DFT results

formula, space group, system, functional, remark, result
clean silicon (100) surface with p(2×2) dimer buckling, -, "band of the Si-Cl stretch of Cl bonded to Si (mixed with the motion of the slab's own bonds; one mode per cell) at the reacting site after the step SiMe3Cl → SiMe3* + Cl*, 1.2 nm² cell", GGA-PBEsol, not checked against measurements; the product may have lower forms, "integrated IR absorption intensity per cell, polarised along the surface normal 12 km/mol"
a Si dangling bond (backed by three O) near the interface of SiO2 on Si0.75Ge0.25(001) strained to Si, -, 3.6 Å into the amorphous SiO2 from interface 2, r²SCAN, one site in one model; one charge is only metastable; a lower electronic state wasn't relaxed; the same calculation in HSE06 missed its lab check, Fermi level position above the Si0.75Ge0.25 VBM where the stable charge state changes between 0 and -1 1.24 eV
zinc-blende GaP, F-43m, "W on Ga's site, net spin 2 μB at charge +1 and 1 μB at charge 0", HSE, such values missed their lab check, "E(q = +1, Req of q = 0) − E(q = +1, Req of q = +1) 0.09 eV; electron–phonon coupling strength (Huang–Rhys factor) in charge state +1, from the geometry of charge state 0 3.3; effective harmonic phonon energy of the q = +1 potential energy curve in the +1/0 configuration coordinate diagram 23 meV; E(q = 0, Req of q = +1) − E(q = 0, Req of q = 0) 0.09 eV; electron–phonon coupling strength (Huang–Rhys factor) in charge state 0, from the geometry of charge state +1 3.3; effective harmonic phonon energy of the q = 0 potential energy curve in the +1/0 configuration coordinate diagram 23 meV"
the gas-phase reaction NH3 + SiF(OSiH3)3 → HF + Si(NH2)(OSiH3)3, -, second reactant: a molecular model of a fluoride; surface modeled: silica, ωB97X-D3(BJ), -, length of the first reactant's hydrogen–nitrogen bond undergoing reaction 1.01 angstrom; H–N Mayer bond order in the first reactant (reacting bond) 1.00; reacting Si-F bond distance in reactant 2 1.58 angstrom; Si–F Mayer bond order in the second reactant (reacting bond) 1.22; Hirshfeld stockholder charge on the Si atom where the second reactant reacts 0.63 e
amorphous phase of In-Ga-Zn-O with 1:3:2 cation stoichiometry, -, "O atom (bonded to 2 Ga and 1 Zn; 3.02 Å from the defect) at an O vacancy holding two H (charge +2; as one H on metal and a hydroxyl; the missing O was bonded to 2 Ga and 1 Zn; nearest metals Ga at 1.9 Å, Ga at 2.0 Å, Zn at 2.9 Å, Ga at 3.3 Å and Ga at 3.3 Å)", HSE06 on r2SCAN geometries, such values missed their lab check; a learned potential made the glass, oxygen-17 quadrupolar coupling C_Q 5.52 MHz
amorphous Al2O3 on amorphous SiO2, -, O atom (bonded to 1 Si at 1.64 Å and 1 Al at 1.68 Å with an angle of 129°; 3.5 Å from the defect's centre; 0.7 Å into the amorphous SiO2 from the interface) at interstitial H (charge +1; 1.5 Å into the amorphous SiO2 from the interface) in a stack, HSE06 ΔSCF, atoms' shifts narrowly missed their lab check; one small model of the interface; includes a wider rearrangement of the stack; includes this model's interface dipole; not converged with the cell's size, ΔEB(O 1s) referenced to the average line position inside the a-Al2O3 layer without the defect 0.28 eV
gaseous SnCl2(NEt2), -, name: dichloro(diethylamido)tin, ωB97M-V//ωB97X-D3(BJ), not checked against measurements, vertical ionization energy 8.71 eV; adiabatic ionization energy (cation is a weakly bound complex of fragments) 6.00 eV; VEA 2.48 eV; adiabatic electron affinity (AEA) 3.06 eV; E(neutral) − E(anion) at the anion's equilibrium geometry 3.68 eV
clean (110) surface of NiAl, -, "surface Ni atom (bonded to H, 6 Al and 4 Ni, and to 2 B of the adsorbate; level with the adsorbate-free surface's top heavy atom) beside reacted B2H6 (split into B2H5 (on Al and Ni) and H (on Ni)), coverage 1.08 per nm²", r2SCAN+rVV10, other products may be lower, d(Ni–H) 1.75 angstrom; d_min(Ni–Al) 2.48 angstrom; length of the longest nickel–aluminum bond 2.61 angstrom; Ni-Ni bond length (min) 2.86 angstrom; longest Ni–Ni bond 2.94 angstrom; smallest r(Ni–B) to the adsorbed species 2.09 angstrom
Mo(111): BH2OC(CH3)(CHC(CH3)(O))* -> BHOC(CH3)(CHC(CH3)(O))* + H*, -, -, RPBE//rev-vdW-DF2, not checked against measurements, "reaction energy relative to isolated adsorbed species, without coadsorbate interactions -0.47 eV"
amorphous Al2O3 surface bearing 7.2 OH groups per nm², -, "reaction [C2H3O2]* + MoO2Cl2 → Cl* + [C2H3O2]MoO2Cl* at a full inhibitor layer of acetic acid (bound by AcOH + OH* → C2H3O2* + H2O; 5.4 per nm²), 1.11 nm² cell, gas at 10 Pa", transition-state theory on r2SCAN+rVV10, "not checked against measurements; from a constrained structure, not a true saddle; in the adsorbed product the ligand only bridges to the surface; one patch of a glass that a learned potential made; other bonds change too; the constraint may raise the top; the product can fall back, so it assumes a further step that takes 1 s; the reference layer relaxed to a lower form; the slab has a lower form; the top lies beyond the product, and no barrier on the way was located; with estimated vibrations", "base-10 logarithm of the per-site net rate in s⁻¹ at 250 °C, assuming no competing reactions -12.1; base-10 logarithm of the per-site net rate in s⁻¹ at 400 °C, assuming no competing reactions -12.5; base-10 logarithm of the per-site net rate in s⁻¹ at 550 °C, assuming no competing reactions -12.7"
single Ru adatom at a close-packed step of W(110), -, -, RPBE, the same calculation in r2SCAN+rVV10 missed its lab check on barriers, "hopping activation energy on the upper side of the step, on the terrace 0.892 eV; Ed for hopping along the lower side of the step edge 0.650 eV; barrier for adatom descent by rolling over the step edge, from the upper-edge site 1.402 eV; Ehrlich-Schwoebel (ES) barrier, hopping mechanism, as descent saddle minus terrace saddle 0.822 eV; step-descent barrier by exchange, from the upper step edge 1.545 eV; Ehrlich-Schwoebel (ES) barrier, exchange mechanism, as descent saddle minus terrace saddle 0.965 eV"
Si2N2O, Cmc21, "Fe on Si's site, charge -1, spin 5/2, about C1 symmetry, nucleus: O with 1 Si at 1.58 Å and 1 Fe at 1.82 Å, 1.82 Å from the atom with the most spin", HSE, -, spin-up minus spin-down p occupation in the atom's PAW sphere 0.129 electrons
gas-phase ion-pair formation e⁻ + ZnH(OMe) → Zn(OMe)⁺ + H⁻ + e⁻, -, -, PBE0-D3(BJ)//ωB97X-D3(BJ), not checked against measurements, 0 K thermochemical threshold energy 11.13 eV
Al substituting for Hf paired with an O vacancy at the 180° domain wall on (100) in polar orthorhombic (Pca2₁) Hf0.5Zr0.5O2, -, "with the tetragonal pattern reversed and the polar layers in register, cations ordered in planes that alternate along c, charge +1, defect at (0, 0, 0) and (0.25, -0.25, -0.25) of the non-polar parent's cell, 3-fold O site, one defect per 51 Å² of wall, wall moving with oxygen crossing the cation plane", r2SCAN on r2SCAN+rVV10 geometries, not checked against measurements, "domain-wall propagation barrier in the absence of the defect, at equal wall area 0.105 eV"
ZnO, -, "La_Zn center, charge +1, no free-carrier scattering, 1e20 defects/cm³", HSE06 (partly with r2SCAN force constants) + T-matrix and Boltzmann transport, the same calculation in r2SCAN missed its lab check on dopants that give free carriers; the longest shear waves are probably too slow, mean phonon-defect scattering rate at 0.5 THz (mass perturbation only) 0.014 ns⁻¹; mean phonon-defect scattering rate at 1 THz (mass perturbation only) 0.25 ns⁻¹
ZnInGaO4, #160, "F_O center, ordered model, (1 Ga + 3 Zn)-coordinated O site, charge +1, no free-carrier scattering, 1e20 defects/cm³", PBEsol (partly with r2SCAN force constants) + T-matrix and Boltzmann transport, "the same calculation in r2SCAN missed its lab check on dopants that give free carriers; the real, disordered material conducts heat much less well", mean phonon-defect scattering rate at 0.5 THz (mass perturbation only) 1.2e-05 ns⁻¹; mean phonon-defect scattering rate at 1 THz (mass perturbation only) 0.00019 ns⁻¹; mean phonon-defect scattering rate at 1.5 THz (mass perturbation only) 0.00093 ns⁻¹; mean phonon-defect scattering rate at 2 THz (mass perturbation only) 0.0034 ns⁻¹; mean phonon-defect scattering rate at 3 THz (mass perturbation only) 0.035 ns⁻¹; mean phonon-defect scattering rate at 4 THz (mass perturbation only) 0.044 ns⁻¹
reaction CH2NH2(g) + e⁻ → NH2(g) + CH2⁺(g) + 2e⁻, -, parent molecule: aminomethyl radical, r2SCAN-D4//ωB97X-D3(BJ), not checked against measurements, 0 K thermochemical threshold energy 14.75 eV
"lone silver (Ag) atom on free-standing pristine monolayer 1H-MoS2, lattice stretched 2% in both in-plane directions", -, where it lands, r2SCAN+rVV10, the spin state depends on the k-mesh, Hirshfeld moment on Ag 0.09 μB; total spin magnetic moment 1 μB
InAs(110) clean surface, -, "reaction N (adatom) + As (top layer) → N (top layer) + As (adatom) (an adatom's exchange into the top layer), 1.57 nm² cell", RPBE//r2SCAN+rVV10, not checked against measurements, reaction energy ΔE 0.34 eV; ΔEr to the product at the lowest-energy site found 0.04 eV
Ti substituting for Ru at the metastable form of the coincidence interface of RuAl(110) with O-terminated α-quartz SiO2(0001), -, "substituting on the most compressed Ru site, one solute atom per 1.26 nm², matched at 10:6 surface cells, rotated by 0°, SiO2 strained by 1.1% and -1%", r²SCAN, "not checked against measurements; an idealized interface, with no sites tried inside the SiO2; the partner has distorted; the clean interface may be only metastable; the host has moments that may be an artifact; the interface was relaxed in a higher electronic state", E_seg vs. substitutional solute in bulk RuAl (E_seg < 0: segregation favored) -0.26 eV
OH-terminated α-cristobalite SiO2(101) with 4.9 OH nm⁻² as single silanols, -, "reaction O-H* + SiH3(NSi2H6) → O-SiH2(NSi2H6)* + H2 (first ligand exchange), 1.63 nm² cell", transition-state theory on r2SCAN+rVV10, this method missed its lab check on barriers, "log10(r/s⁻¹) per free site from the gas at 1 Torr and 100 °C -12.9; log10(r/s⁻¹) per free site from the gas at 1 Torr and 200 °C -10.3; log10(r/s⁻¹) per free site from the gas at 1 Torr and 300 °C -8.5; log10(r/s⁻¹) per free site from the gas at 1 Torr and 400 °C -7.3; log10 k for the surface reaction of the adsorbed reactant (k in s⁻¹, 100 °C) -7.4; log10 k for the surface reaction of the adsorbed reactant (k in s⁻¹, 200 °C) -3.5"
silylation channel of the gas-phase Ga(CH3)3 + SiH2Cl2 reaction leading to Ga(SiHCl2)(CH3)2 + CH4, -, -, PBE0-D3(BJ)//ωB97X-D3(BJ), not checked against measurements, ΔHr(T = 298 K) -38.2 kJ/mol
amorphous phase of In-Ga-Zn-O with 1:2:1 cation stoichiometry, -, "O atom (bonded to 2 In and 2 Zn; 3.78 Å from the defect) at an O vacancy holding two H (charge +2; as one H on metal and a hydroxyl; the missing O was bonded to 1 In, 2 Ga and 1 Zn; nearest metals Zn at 1.8 Å, In at 2.0 Å, Ga at 2.4 Å, Ga at 2.8 Å and Ga at 3.2 Å)", HSE06 on r2SCAN geometries, such values missed their lab check; a learned potential made the glass; includes a lasting rearrangement of the glass, oxygen-17 quadrupolar coupling C_Q 1.47 MHz
amorphous In-Zn oxide (In:Zn = 2:1), -, "Zn atom (bonded to 4 O; 3.80 Å from the defect) at an O vacancy holding two H (charge 0; as two H on metals; the missing O was bonded to 4 In; nearest metals In at 2.1 Å, In at 2.2 Å, In at 2.7 Å, In at 3.0 Å and In at 3.5 Å)", r²SCAN, not checked against measurements; a learned potential made the glass; the structure isn't a minimum in HSE06; with the core hole its sign may differ, "ΔEB(Zn 1s, initial state) with respect to the pristine-film Zn average 0.22 eV; Zn 1s BE shift (initial state only, same atom, defective minus pristine) -0.12 eV"